{"formula": "wurtzite AlN", "sg": "P63mc", "case": "Be on Al's site next to Ge on Al's site, charge +1, spin 1/2, about C1 symmetry, nucleus: Ge with 4 N at 1.87 to 1.88 Å, part of the defect, 3.75 Å from the atom with the most spin", "xc": "HSE06", "net spin on the atom (in its Voronoi cell) [electrons]": 0.000}
{"formula": "ferroelectric Pca2_1 HfO2(001) film sandwiched between W(110) electrodes under short-circuit conditions", "case": "8 cation planes thick, bcc W strained to fit the film, abrupt single-domain model, polarization counted from cubic fluorite, with 1 O added for each outermost cation at its top interface, polarized toward the top interface, planes counted from the interface that the polarization points away from", "xc": "r2SCAN+rVV10", "remark": "not checked against measurements", "mean cation Bader charge in cation plane 1 [e]": 2.43, "mean cation Bader charge in cation plane 2 [e]": 2.65, "mean cation Bader charge in cation plane 3 [e]": 2.66, "mean cation Bader charge in cation plane 4 [e]": 2.65, "mean cation Bader charge in cation plane 5 [e]": 2.66, "mean cation Bader charge in cation plane 6 [e]": 2.65}